Relaxed structures from a DFT study of La on Zr's site next to Ta on Hf's site in HfZrO4 (Pc); polar orthorhombic phase, Hf and Zr in alternate (001) planes

They can include metastable forms, forms that only their symmetry keeps from distorting, and reference structures, such as a clean host or a free molecule. Many lattices were held, and may come from another functional. Learned potentials proposed many of the starting structures, and made any amorphous part.

A supercell with the defect (23 Hf, 1 La, 96 O, 1 Ta and 23 Zr atoms, charge -1, net moment 1 μB), relaxed in HSE06:
144
Lattice="-5.2731 -10.1022 5.0861 -5.25 5.0511 -10.1482 5.2808 -5.0511 -10.1641" pbc="T T T"
La -0.027 -1.265 -17.723
O -1.377 -4.855 -16.5
O -1.435 0.241 -16.397
O -0.767 -2.231 -15.668
Hf -2.425 -6.211 -15.239
Hf 0.22 -3.896 -15.19
Hf -2.45 -1.173 -15.177
O -3.809 -5.226 -13.967
O -1.179 -4.86 -13.955
O -3.828 -0.17 -13.952
O -1.177 0.196 -13.924
O -4.553 -7.905 -13.41
O -1.9 -7.207 -13.441
O -4.551 -2.87 -13.425
O 0.734 -2.897 -13.386
O -1.969 -2.124 -13.29
Zr -2.736 -8.867 -12.66
Zr -5.407 -6.228 -12.666
Zr -0.13 -6.234 -12.68
Zr -2.781 -3.865 -12.67
Zr 2.518 -3.874 -12.671
Zr -0.134 -1.19 -12.684
Zr -2.759 1.19 -12.687
O -1.349 -9.905 -11.414
O -4.042 -5.197 -11.407
O 1.243 -5.235 -11.412
O -1.389 -4.859 -11.406
O 3.886 -4.908 -11.443
O -4.019 -0.175 -11.424
O -1.384 0.193 -11.39
O -3.896 -10.142 -11.295
O -3.36 -7.81 -10.88
O -0.717 -7.248 -10.885
O 1.947 -2.871 -10.854
O -5.972 -2.199 -10.873
O -3.356 2.217 -10.919
O -5.969 -7.218 -10.841
O -3.342 -2.867 -10.839
O -0.674 -2.198 -10.844
Hf -2.438 -11.256 -10.153
Hf 0.194 -8.931 -10.162
Hf 2.825 -6.239 -10.157
Hf -2.414 -1.204 -10.162
Ta -5.025 1.125 -10.164
Hf -5.075 -8.891 -10.107
Hf -2.436 -6.2 -10.135
Hf -5.085 -3.87 -10.128
Hf 0.205 -3.887 -10.14
O 3.979 -4.767 -8.96
O -1.204 -9.93 -8.894
O 1.412 -5.267 -8.889
O -3.828 -5.239 -8.882
O -6.461 -4.87 -8.879
O -1.188 -4.867 -8.879
O -3.818 -0.36 -8.891
O -6.466 0.164 -8.901
O -1.187 0.166 -8.882
O -3.826 -10.295 -8.837
O -4.512 1.891 -8.474
O -1.923 -12.296 -8.362
O 3.223 -7.299 -8.426
O 0.728 -2.883 -8.35
O -7.184 -2.182 -8.351
O 0.649 -7.963 -8.342
O -4.552 -7.92 -8.317
O -7.18 -7.22 -8.338
O -1.937 -7.225 -8.341
O -4.576 -2.921 -8.298
O -1.899 -2.198 -8.342
Zr -0.157 -11.292 -7.613
Zr -2.776 -8.922 -7.588
Zr 2.456 -8.937 -7.629
Zr -5.413 -6.222 -7.603
Zr -0.148 -6.246 -7.606
Zr -8.051 -3.856 -7.6
Zr -2.781 -3.866 -7.603
Zr 2.502 -3.889 -7.62
Zr -5.406 -1.18 -7.622
Zr -0.131 -1.206 -7.606
Zr -2.76 1.107 -7.645
O -4.036 -10.293 -6.306
O 1.217 -10.288 -6.339
O -1.408 -9.929 -6.329
O -9.299 -5.219 -6.327
O -4.036 -5.242 -6.323
O 1.218 -5.23 -6.335
O -6.664 -4.854 -6.327
O -1.409 -4.875 -6.333
O -4.009 -0.191 -6.329
O -1.396 0.175 -6.324
O -3.427 2.27 -5.901
O -0.725 -12.302 -5.802
O -3.349 -7.915 -5.778
O 1.895 -7.897 -5.806
O -0.728 -7.253 -5.789
O -5.977 -7.245 -5.792
O -3.336 -2.865 -5.783
O -8.618 -2.82 -5.812
O 1.901 -2.834 -5.803
O -5.974 -2.184 -5.782
O -0.719 -2.203 -5.805
Hf 0.189 -13.965 -5.063
Hf -5.079 -8.929 -5.066
Hf 0.188 -8.924 -5.073
Hf -7.694 -6.216 -5.078
Hf -2.449 -6.225 -5.069
Hf -5.072 -3.865 -5.067
Hf 0.192 -3.874 -5.081
Hf -2.434 -1.185 -5.064
Hf -2.448 -11.283 -5.047
O -8.972 -5.099 -3.86
O -3.833 -10.28 -3.798
O -1.195 -9.915 -3.808
O -3.812 -5.226 -3.806
O -6.409 -4.884 -3.802
O -1.19 -4.877 -3.82
O -3.81 -0.182 -3.8
O -1.185 0.168 -3.813
O -4.575 -7.927 -3.264
O -7.237 -7.234 -3.271
O -1.937 -7.228 -3.262
O -4.557 -2.862 -3.273
O 0.714 -2.871 -3.293
O -1.918 -2.19 -3.274
O -1.942 -12.244 -3.228
Zr -2.791 -8.915 -2.52
Zr -5.419 -6.24 -2.525
Zr -0.16 -6.233 -2.538
Zr -2.781 -3.868 -2.53
Zr -0.138 -1.203 -2.516
O -4.028 -5.248 -1.258
O -1.395 -4.872 -1.27
O -4.051 -10.279 -1.249
O -1.424 -9.907 -1.248
O -3.364 -7.904 -0.713
O -6.011 -7.254 -0.716
O -3.383 -2.855 -0.745
O -0.704 -2.24 -0.714
Hf -2.464 -11.277 0.008
Hf -5.092 -8.926 0.015
Hf -2.442 -6.219 -0.001
O -3.834 -10.276 1.271
O -3.853 -5.252 1.257
O -4.577 -7.923 1.81
